Computed values

According to HSE06 on r²SCAN geometries, an O atom (bonded to 3 Ga at 1.83 to 1.90 Å) in amorphous In-Ga-O with In:Ga = 1:5 (pristine structure from quench run 1) (remark: such values missed their lab check; a learned potential made the glass) has a nuclear quadrupole coupling constant C_Q of ¹⁷O of 6.44 MHz.
At the LAK on r²SCAN geometries level, an O atom (bonded to 2 In and 1 Ga at 1.84 to 2.10 Å) in amorphous InGaZnO4 of low density (4.75 g/cm³) (defect-free, quenched sample 8) (remark: such values missed their lab check; a learned potential made the glass) shows a nuclear quadrupole coupling constant C_Q of ¹⁷O of 3.81 MHz.
According to ωB97X-D3(BJ), gaseous MoO2ClI (name: chloroiododioxomolybdenum) has a Hirshfeld atomic charge of Mo of 0.82 e, a q_Hirshfeld per O atom of -0.30 e, a Hirshfeld atomic charge of Cl of -0.15 e and a Hirshfeld atomic charge of I of -0.07 e.
At the rev-vdW-DF2 level, the reaction SiC* → C* + Si* on Al-terminated θ-CuAl2(001) (remark: this method missed its lab check; the saddle has no imaginary mode on a rigid slab) shows an Ea from the adsorbed reactant of 0.54 eV.
At the rev-vdW-DF2//r²SCAN+rVV10 level, the reaction triazole → C2H2N3* + H* (by N-H scission, opening one of the surface's Si-O bonds; triazole = 1,2,4-triazole) on methylated amorphous SiO2 with 2.8 × 10¹⁴ Si-CH3/cm² and 1.4 × 10¹⁴ OH/cm² (SiOCH model) (surface cell area 1.45 nm²) (remark: not checked against measurements; one patch of a glass that a learned potential made; the slab may have a lower form) shows a reaction energy with the products still adsorbed, referenced to the separated reactants of 0.44 eV.
According to HISS, the Si-vacancy pair (Si_Ga–V_N) in wurtzite GaN (P6_3mc) (N↑ − N↓ equivalent to 0 μB at q = +2 and 1 μB at q = +1) (remark: the pair isn't bound at some charges; such values missed their lab check) has a reorganization energy in charge state +2, from the optimized geometry of charge state +1 of 0.73 eV, a Huang–Rhys S of the final charge state +2 after a vertical transition at the geometry of charge state +1 of 24, an effective phonon energy ħΩ in charge state +2, along the +2/+1 configuration coordinate of 27 meV, a reorganization energy in charge state +1, from the optimized geometry of charge state +2 of 0.73 eV, a Huang–Rhys S of the final charge state +1 after a vertical transition at the geometry of charge state +2 of 23 and an effective phonon energy ħΩ in charge state +1, along the +2/+1 configuration coordinate of 28 meV.
At the DD-r²SCAN level, Si incorporated on the Ga sublattice in monoclinic Ga2O3 (ground-state configuration in each charge state) (remark: not checked against measurements) shows a lowest eigenvalue of the elastic dipole tensor in charge state +1, with the Fermi level at the VBM (positive for lattice expansion) of -6.5 eV, a middle of the three eigenvalues of the elastic dipole P, charge state q = +1, Fermi level pinned at the VBM, P > 0 for expansion of -6.3 eV and a largest principal elastic dipole component, q = +1, Fermi level referenced to and set at the VBM (positive sign for lattice dilation) of -4.1 eV.
At the DD-PBE0 on HSE06 geometries level, the Al-Cr pair (Al_Si–Cr_i) in diamond cubic Si (Fd-3m) (charge 0, spin 5/2, about C3v symmetry, nucleus: Cr with 9 Si at 2.50 to 2.77 Å and 1 Al at 2.51 Å, part of the defect and with the most spin) (remark: not checked against measurements) shows a ⁵³Cr quadrupole coupling constant of 1.95 MHz.
According to DFT (r2SCAN), vacancy-compensated Gd-doped HfO2 (monoclinic, P21/c) with 6.25% Gd on cation sites and 1.56% vacancies on O sites (εxx = εyy = -3% referred to the polar phase's (001) plane, this phase's own lowest-energy orientation, one SQS realization, Hf30Gd2O63) (remark: not checked against measurements) has a tr(ε^S)/3 (static, relative) of 16.7, an out-of-plane static dielectric constant (constant strain, long axis parallel to the film normal, twofold axis perpendicular to it) of 14.7, a tr(ε∞)/3 of 4.53, a lowest principal static dielectric constant at constant strain of 14.3, an ε2^S (static, ε1^S ≤ ε2^S ≤ ε3^S, principal values) of 17.4 and a largest principal static dielectric constant at fixed strain of 18.3.
At the DFT (r2SCAN) level, Ga on Ge's site at the 30° Shockley partial in Ge (Fd-3m) (Burgers vector 1/6⟨112⟩, line along ⟨110⟩, glide plane (111), core structure: glide set, with its core atoms paired along the line, one defect per 16.1 Å of line) shows a shortest interatomic distance to Ga at the core in charge state -1 of 2.41 angstrom, a net atomic charge of Ga at the dislocation core from Löwdin population analysis, charge state -1 of -0.10 e, a lowest-energy site to core center distance (q = -1) of 3.3 angstrom and an excess Voronoi cell volume in the defect-free core at its preferred segregation site (charge state -1) of 5.8 %.
At the HSE06 on r²SCAN geometries level, a Zn atom (neighbours O at 1.90, 1.98 and 2.10 Å; H at 1.68 Å; nearest metal Zn at 2.78 Å; 1.68 Å from the defect) at an O vacancy holding one H (charge 0; as H on metal; the missing O was bonded to 1 Ga and 3 Zn; nearest metals Ga at 2.0 Å, Zn at 2.0 Å, Zn at 2.3 Å, Zn at 2.6 Å and Ga at 3.5 Å) in amorphous Ga-Zn-O with Ga:Zn = 1:2 (remark: a learned potential made the glass; this form is never the stable one in HSE06) shows a s contribution to the local spin moment in the PAW sphere of 0.003 electrons, a np↑ − np↓ within the atomic PAW sphere of 0.005 electrons and a l = 2 spin population in the atom's PAW augmentation sphere of 0.002 electrons.
According to a collision-limit estimate on CCSD(T)//PBE0-D3(BJ), the gas-phase reaction [Ag(Me-amd)]2 → 2 Ag(Me-amd) (Me-amd: N,N'-dimethylacetamidinato) (remark: not checked against measurements) has a maximum possible log10 k∞ at 200 °C, k∞ in s⁻¹ of -14.0, a maximum possible log10 k∞ at 300 °C, k∞ in s⁻¹ of -7.8 and a maximum possible log10 k∞ at 400 °C, k∞ in s⁻¹ of -3.5.
According to hybrid DFT (HSE06), a Si dangling bond (backed by two Si and one O) with P in place of the Si near the interface of Al2O3 on Si(001) (at a depth of 0.6 Å in Si, measured from interface 1 between its upper (001) face and Al2O3) (remark: one site in one model; this method missed its lab check) has an isotropic hyperfine constant a_iso for P-31 on the atom carrying the most spin, charge state +1 of 503.7 MHz.
According to a collision-limit estimate on ωB97M-V//PBE0-D3(BJ), the gas-phase reaction AlH2(iPr) → AlH2 + iPr (remark: not checked against measurements) has a maximum possible log10 k∞ at 200 °C, k∞ in s⁻¹ of -15.1, a maximum possible log10 k∞ at 300 °C, k∞ in s⁻¹ of -9.3 and a maximum possible log10 k∞ at 400 °C, k∞ in s⁻¹ of -5.2.
According to DD-PBE0, interstitial F in amorphous In-Ga-Zn oxide (In:Ga:Zn = 4:1:1) (at a site where it rests at charge -1 as a fluoride ion, with F bonded to Zn at 2.05 Å, In at 2.19 Å, Fermi level at the conduction band minimum, against ½F2) (remark: a learned potential made the glass; not checked against measurements; one site in one model) has a defect formation energy, q = -1 of -3.10 eV.
According to rev-vdW-DF2, the surface reaction H2O(ads) + O(ads) → 2 OH(ads) on Al-terminated Al3Ti(110) (remark: this method missed its lab check) has an ETS − EIS, with the reactants adsorbed separately as the initial state of 0.16 eV.